KNaBiNbO6 (F-43m) was studied in revTPSS, where its atomic volume equals 14 A^3/atom.